At the r2SCAN meta-GGA level, SrNi₃Ga₂ (Cmmm, no. 65) shows a K_0 of 108 GPa.
At the r2SCAN meta-GGA level, FeCoSi (Pnma, no. 62) shows a K_0 of 185 GPa.
At the r2SCAN+U level, Cu₂Mg₃O₂(AsO₄)₂ (P1̄, no. 2) shows a K_0 of 69 GPa.
According to r2SCAN+rVV10, Th2BI2 (R-3m) has a K_0 of 36 GPa.